DFT results

Within GGA-PBEsol, the (11-20) surface of Ir3Si2 (space group P-3m1) (4.0 Å film) is found to have a workfunction of 5.29 eV.

The (110) surface of SrAg2Al2 (space group P4/nmm) (6.6 Å film) was studied in r2SCAN meta-GGA, where its workfunction equals 3.51 eV.